Computed values

* YZrRe3Os (P-6m2), (11-22) surface: r2SCAN meta-GGA surface energy 2.68 J/m²
* (100) monoclinic Ag2SiS3 surface (No. 9): r²SCAN+rVV10 (remark: perhaps lowered by a distortion) surface energy 0.57 J/m²
* (31-1) monoclinic Rb2MgZn2Si2H10 surface (No. 15): r2SCAN meta-GGA surface energy 0.29 J/m²
* (001) tetragonal ScFe2Si2 surface (No. 139): r2SCAN meta-GGA surface energy 2.00 J/m²
* (001) orthorhombic K2BaAu4 surface (No. 71): r2SCAN meta-GGA surface energy 0.15 J/m²
* Tl2WO4 (Fddd), (100) surface: r²SCAN+rVV10 (remark: perhaps lowered by a distortion) surface energy 0.28 J/m²
* Y2Hf2N3 (C2/m), (201) surface: r2SCAN meta-GGA surface energy 1.73 J/m²
* RhPdP (Pnma), (201) surface: r2SCAN meta-GGA surface energy 1.50 J/m²